{"compound": "MnV5Cl12", "space_group": "P-3m1, No. 164", "system": "temperature: 300", "method": "r2SCAN+U+rVV10", "share of the heat-carrying phonons' scattering that is by four-phonon collisions at 300 K by the Boltzmann equation in r2SCAN+U [%]": 10.0, "free path beyond which half of the heat is carried at 300 K by the Boltzmann equation in r2SCAN+U [nm]": 32.5}
{"compound": "Mg4NiO5", "space_group": "R-3m, No. 166", "system": "temperature: 300", "method": "r2SCAN+U", "share of the heat-carrying phonons' scattering that is by four-phonon collisions at 300 K by the Boltzmann equation in r2SCAN+U [%]": 7.4, "free path beyond which half of the heat is carried at 300 K by the Boltzmann equation in r2SCAN+U [nm]": 22.3, "rise in the lattice thermal conductivity in r2SCAN+U at 300 K with one isotope of each element [%]": 8.3}
{"compound": "NiSi(BO3)2", "space_group": "R-3, No. 148", "system": "temperature: 300", "method": "r2SCAN+U", "share of the heat-carrying phonons' scattering that is by four-phonon collisions at 300 K by the Boltzmann equation in r2SCAN+U [%]": 3.0, "free path beyond which half of the heat is carried at 300 K by the Boltzmann equation in r2SCAN+U [nm]": 54.0}
{"compound": "Ag3Cu8AuO6", "space_group": "C2/m, No. 12", "method": "r2SCAN+U", "share of the heat-carrying phonons' scattering that is by four-phonon collisions at 300 K by the Boltzmann equation in r2SCAN+U [%]": 22.7}